Simulation summary

SnS-type PbGeSSe monolayer with Ge and Se on top and Pb and S on the bottom, relaxed from a polar start / DFT-LDA (remark: not checked against measurements) / effective charge per metal atom averaged over the polar displacement 5.3 e
monolayer SnGeS₂ in the SnS structure, Ge and S on top, Sn and S at the bottom, relaxed from a polar start / DFT-LDA (remark: not checked against measurements) / effective charge per metal atom averaged over the polar displacement 4.7 e
an SnS-type monolayer of PbSnTe2 (Sn and Te above, Pb and Te below), relaxed from a polar start / r2SCAN meta-GGA (remark: not checked against measurements) / effective charge per metal atom averaged over the polar displacement 5.9 e